Calculated properties

- α-quartz silicon(IV) oxide, C_O–Cu_i, total spin moment of 1 μB in the -2 charge state and 0 μB in the -3 charge state, with a metastable structure in the -3 charge state: r²SCAN (remark: one charge is never the lowest (negative U); an unsure charge correction; this method missed its lab check) (3−/2−) defect level above the top of the valence band 6.20 eV, (3−/2−) defect level below the bottom of the conduction band 0.40 eV
- wurtzite gallium mononitride, Ca_Ga–Mn_Ga, spin-polarized, total moment 3 μB at charge state 0 and 4 μB at charge state -1: HSE (remark: such values missed their lab check) luminescence band width at 0 K for capture of an electron by the defect with charge 0 0.52 eV, PL band width W(0 K) for hole capture by the -1 state 0.43 eV
- uncovered (0001) face of ruthenium, band of the bend of CH bonded to two C and Ru (mixed with the bend of CH bonded to two C and two Ru; the 2nd highest in wavenumber of 6 such; one mode per cell) at the reacting site before the step C5H5* → C5H4* + H* (earlier: Cp is adsorbed alone), supercell cross-section 1.0 nm²: rev-vdW-DF2 (remark: such values missed their lab check in r2SCAN+rVV10) harmonic normal-mode frequency 1210 cm-1
- a-In–Ga–Zn–O with cation ratio In:Ga:Zn = 1:1:4, O atom (bonded to 2 In and 2 Zn; 3.92 Å from the defect) at an O vacancy with one H 3.8 Å away (charge -1; as H on metal; the missing O was bonded to 1 In, 1 Ga and 2 Zn; the metals nearest to the vacant site are Zn at 1.6 Å, In at 1.6 Å, Zn at 2.1 Å, Zn at 2.4 Å and Ga at 2.9 Å): r²SCAN (remark: such values missed their lab check; a learned potential made the glass; it may ionize in a larger cell; metals trap two of the electrons, and in HSE06 such forms are almost never as stable as charge +1) ¹⁷O quadrupolar coupling constant C_Q -4.13 MHz, quadrupolar asymmetry parameter η_Q 0.79
- Rh(C2H4)2* → Rh(C2H4)* + C2H4* step on a mixed Al/Rh-terminated RhAl(110) slab carrying 5.9 co-adsorbed AlCl per nm², cell cross-section 1.01 nm^2: harmonic transition-state theory on r2SCAN+rVV10//rev-vdW-DF2 (remark: the same calculation in rev-vdW-DF2 missed its lab check on clean surfaces' barriers; the barrier may be too high, as the path starts above the reactants' lowest state; the layer rearranges into a higher form than its reference, and a lower one may exist; the barrier may be too low, as DFT didn't follow the whole path) base-10 logarithm of the forward reaction rate constant in s⁻¹ at 200 °C -16.4, base-10 logarithm of the forward reaction rate constant in s⁻¹ at 300 °C -11.2, base-10 logarithm of the forward reaction rate constant in s⁻¹ at 400 °C -7.5
- an O vacancy near the interface of HfO2 on GaAs(110), 2.0 Å into the amorphous HfO2 from interface 1, the upper (110) face of GaAs against HfO2, at a site bonded to 3 Hf: HISS (remark: one site in one model; a lower structure may be missing; the same calculation in HSE06 missed its lab check) effective correlation energy U (negative for negative-U behavior), charge state +1 0.31 eV
- an extra Ge atom in amorphous Ta3N5, charge +2, Fermi level at mid-gap, mean over cells' lowest sites: PBEsol on r2SCAN geometries (remark: not checked against measurements; a learned potential made the glass; charge or spin leaves the guest in some cells) solution energy with respect to elemental bulk Ge -1.01 eV, solution energy relative to a free germanium atom -5.16 eV
- HfC (Fm-3m), Os on Hf's site: r²SCAN (remark: not checked against measurements) defect formation energy of dissolved Os, chemical potentials fixed by bulk Os and bulk Hf 4.53 eV
- shorted metal-ferroelectric-metal structure of Pca2_1 ZrO2(001) with Mo(110) as top and bottom electrodes, 8 cation planes thick, bcc Mo strained to fit the film, abrupt single-domain model, polarization counted from cubic fluorite, with 1/2 F added for each outermost cation at its top interface: TASK on r2SCAN+rVV10 geometries (remark: not checked against measurements) polarisation-induced change in mean electron barrier Δφ_n (both interfaces, up state minus down state) 0.04 eV
- t-zirconium(IV) oxide, Ga_Zr: HSE distance of the Ga atom from the lattice site, charge +1 0.23 angstrom
- wurtzite aluminium nitride (No. 186), Ga_Al–N_i, charge +2, spin 1/2, about C1 symmetry, nucleus: Al with 5 N at 1.85 to 2.27 Å, 1.94 Å from the atom with the most spin: PBEsol on HSE06 geometries e²qQ/h of ²⁷Al 16.2 MHz, local spin population from Voronoi analysis 0.014 electrons
- clean Co(0001) single-crystal surface, ordered monolayer of the carboxylic acid C12H24O3 (R-COOH → RCOO* + ½ H2, R = 11-hydroxyundecyl), grafting density 3.81 molecules/nm², 1 per simulation cell: rev-vdW-DF2 (remark: this kind of calculation missed its lab check; such changes were mostly too negative) work function shift relative to the uncoated surface -2.43 eV
- the gas-phase protolysis RuCl4 + (CH3)3CNH2 → Ru((CH3)3CNH)Cl3 + HCl: PBE0-D3(BJ)//ωB97X-D3(BJ) (remark: the same calculation in ωB97M-V missed its lab check on transition metals' reaction enthalpies; a ground state's spin is unsure) ΔH_rxn at 298 K -45.2 kJ mol⁻¹
- reaction HfCl4* + SiI3* → HfCl3* + SiClI3* on Si-terminated HfSi(210) (axes b < c < a): RPBE//rev-vdW-DF2 (remark: an adsorbate has partly split; close to its periodic image, so may depend on the cell's size; the barrier may be too low, as DFT didn't follow the whole path; a much lower path may exist) barrier height from the separately adsorbed reactants 2.00 eV
- Rh(Me-amd)(CO)2* → Rh(CH3NC(CH3)NCH2)(CO)2* + H* on Rh(111) with 5.7 NH nm⁻² preadsorbed, 1.57 nm² cell, Me-amd: N,N'-dimethylacetamidinate: r2SCAN+rVV10//rev-vdW-DF2 (remark: the same calculation in rev-vdW-DF2 missed its lab check on clean surfaces' barriers; the slab's lower magnetic state isn't used) activation barrier relative to the adsorbed reactant 0.63 eV, E_TS relative to the gas-phase reactant -2.22 eV, ΔΔE_TS (covered − clean, each vs. gas phase) 1.18 eV
- initial TS of Si–Si bond oxidation in Si(OH)3–SiH2OH (silicon cluster model) by H2O2 in aqueous solution, 3 further explicit waters, etchant at 1 mol/L, multistep oxidation; at this point: Si-O forms and 2 H transfers: B3LYP-D4/C-PCM silicon–silicon separation along the bond to the leaving group 2.355 angstrom, modulus of the imaginary frequency ω_i 308 cm-1, length of the forming Si–O bond 1.935 angstrom, angle of the bond being formed to the leaving-group bond 83 deg
- B1 magnesium monoxide, Ti_Mg–Vac_O, charge -1, spin 3/2, about C4v symmetry, nucleus: O with 6 Mg at 2.06 to 2.15 Å, 3.57 Å from the atom with the most spin, mean of 4 alike: DD-PBE0 on HSE06 geometries isotropic ¹⁷O hyperfine constant A_iso -7.25 MHz, anisotropic ¹⁷O hyperfine coupling constant b (A∥ = a + 2b) -1.02 MHz, nuclear quadrupole coupling constant of ¹⁷O 0.26 MHz, local spin population from Voronoi analysis 0.020 electrons
- zincblende Al0.75Sc0.25N with 8.33% of the anion sites occupied by As, zero stress, one Al36Sc12N44As4 special quasirandom structure (SQS): r²SCAN (remark: not checked against measurements) energy above the wurtzite phase 111.2 meV per formula unit
- bare Si0.5Ge0.5(100), with buckled dimers (p(2×2)), C atom (bonded to 3 H and N; one of 8 alike) of intact adsorbed Hf(NMe2)4, coverage 0.82 per nm²: PBEsol ΔSCF on r2SCAN+rVV10 geometries (remark: its lab check passed, but had no case like this; one random arrangement of the alloy; a bond of the surface opens) BE(C 1s) relative to E_vac of the surface prior to adsorption (single-line experimental calibration) 290.80 eV
- HfO2 on In2O3 (both amorphous), O atom (bonded to 3 Hf at 2.15 to 2.60 Å and 1 In at 2.18 Å; 2.3 Å from the defect's centre; 0.4 Å into the amorphous HfO2 from the interface) at an O vacancy (charge +2; at the interface) in a stack: HSE06 ΔSCF (remark: atoms' shifts narrowly missed their lab check; one small model of the interface; includes a wider rearrangement of the stack; includes this model's interface dipole) O 1s binding energy shift relative to the average inside the defect-free amorphous In2O3 0.39 eV
- a layer of atomic O on the Mo/Si-terminated tetragonal MoSi2(110) surface, 9.3 O atoms/nm²: r2SCAN+rVV10 on rescaled rev-vdW-DF2 geometries (remark: the same calculation in rev-vdW-DF2 missed its lab check on pure metals) per-O average adsorption energy relative to gaseous H2O minus gaseous H2, negative if exothermic -0.85 eV
- individual Sn atom on the (100) surface of Mo: transition-state theory on r2SCAN+rVV10 with PBEsol's prefactor (remark: this method missed its lab check on barriers; the slab's magnetism may be an artefact) rate constant k_hop(25 °C) per path, easiest direction 2.1e-11 s⁻¹, rate constant k_hop(100 °C) per path, easiest direction 9.2e-07 s⁻¹, rate constant k_hop(250 °C) per path, easiest direction 0.18 s⁻¹, rate constant k_hop(400 °C) per path, easiest direction 160 s⁻¹
- hexagonal Al3Y (No. 194), 0.2 at.% Al-rich: RPBE + transition-state theory with r2SCAN vibrations (remark: the same calculation in r2SCAN missed its lab check on diffusion in compounds; a lower path may exist) base-10 logarithm of the formula-unit diffusion coefficient for net, non-tracer transport parallel to c, in cm²/s, at 300 °C -29.0, base-10 logarithm of the formula-unit diffusion coefficient for net, non-tracer transport parallel to c, in cm²/s, at 400 °C -24.9
- a bilayer of GaSe-type GaInSe2 (Se-Ga-In-Se from the bottom) on GaSe-type GaInSe2 (Se-In-Ga-Se from the bottom) in AbbA BaaB stacking, sites lettered from the bottom, anions in capitals: optB86b-vdW (remark: not checked against measurements) interlayer shear mode (SM) frequency for rigid layers 12.2 cm-1, ω_LBM (rigid layers) 24.4 cm-1
- cubic wolfram (W) (No. 229), Mn substituting for W at a ⟨100⟩ edge dislocation, ⟨100⟩(011) slip system, dislocation line along ⟨011⟩, one defect every 8.9 Å along the dislocation: GGA-PBEsol Mn nearest-neighbour distance in bulk 2.71 angstrom, Löwdin partial charge of Mn in bulk material 0.44 e, Hirshfeld μ(Mn), bulk site 1.85 μB
- the reaction SiH3CH3* → SiH2CH3* + H* on Si-terminated CoSi2(111) precovered with 6.3 CH2CHCH2 per nm², 1.12 nm² cell: harmonic transition-state theory on RPBE//rev-vdW-DF2 (remark: the surface itself rearranges; the layer rearranges into a higher form than its reference, and a lower one may exist; the search may have missed a lower arrangement of the layer; no saddle was found on the path) log10 k_b (s⁻¹ per site, unit coverages) at 300 °C 0.5
- Cl adatom on Si-terminated tetragonal WSi2(112) at an initial I coverage of 4.8 nm⁻², cell cross-section 1.24 nm^2: optB88-vdW//rev-vdW-DF2 (remark: the same calculation in rev-vdW-DF2 missed its lab check on clean surfaces; the surface itself rearranges; the layer rearranges into a higher form than its reference, and a lower one may exist) E_ad (negative = bound) -2.79 eV, adsorption energy relative to that on the clean surface (positive = destabilized) 1.01 eV
- one Al adatom on the clean monoclinic HfO2(-111) surface: r2SCAN+rVV10 (remark: this method missed its lab check on barriers) E_a for hopping along the fast-diffusion direction 0.937 eV, E_d (hopping, second easiest direction) 1.142 eV
- anatase TiO2 (I41/amd) with Ta on 6.25% of the Ti sites (1.8×10²¹ cm⁻³), periodic array of neutral dopants, at the undoped r2SCAN lattice, no spin-orbit coupling: LAK on r2SCAN geometries (remark: the same calculation in HSE06 missed its lab check) optical effective mass along the c axis (undoped host, rigid bands, same electron concentration) 13.5 m_0, optical mass tensor component normal to c for undoped host bands rigidly filled to the same electron density 0.782 m_0
- otherwise adsorbate-free GaP(001)-2×4 with cation–anion mixed dimers, reaction AsH2C(CH3)3(g) + CH3* → AsHC(CH3)3* + CH4(g) (exchange with a surface group; the molecule's H atom bonds to the surface group's C atom, and the rest of the molecule stays on the surface) at a surface Ga atom, hydrogen attached to an adjacent phosphorus atom, in-plane cell area 2.36 nm²: transition-state theory on r2SCAN+rVV10 (remark: not checked against measurements; the barrier may be largely the molecule's release from another site) log10 surface reaction rate constant (s⁻¹, from the adsorbed state, 400 °C) -1.1, log10 surface reaction rate constant (s⁻¹, from the adsorbed state, 550 °C) 1.3, log10 surface reaction rate constant (s⁻¹, from the adsorbed state, 700 °C) 3.0
- non-crystalline Si3N4 with surface concentrations [NH2] = 4.3 nm⁻² and [NH] = 4.3 nm⁻², etch step (*N)3SiF + HCl(g) → (*N)2SiClF + *NH (HCl breaking the Si-N back bond), 1.16 nm² slab cell, reaction at the Si with starting bonds of 1.61 Å to F and 1.74, 1.74 and 1.75 Å to N, of which the 1.74 Å one is cleaved: rev-vdW-DF2//r2SCAN+rVV10 (remark: r2SCAN+rVV10 missed its lab check on barriers; a higher saddle may lie on the way; a proton is already shared or passed in the adsorbed state; its edge-sharing tetrahedra may be unusually reactive; one patch of a glass that a learned potential made; one site of one small amorphous model; the saddle covers only a later part of the step; the surface is metastable, as it has a lower form) energy barrier from the adsorbed reactants to the transition state 2.19 eV
- bixbyite In2O3 (Ia-3), Si on In's site next to interstitial O, charge -1, C1 symmetry: HSE06 at r2SCAN's lattice (remark: further local modes may be missing) average distance between the defect Si atom and 4 neighboring O atoms 1.640 angstrom